r2SCAN+rVV10 gives Ce1 Cs2 Ho2 S6 in C2/m, no. 12 a NN Ce–S separation of 2.73 Å, a NN Ho–S separation of 2.73 Å and a NN Cs–S separation of 3.49 Å.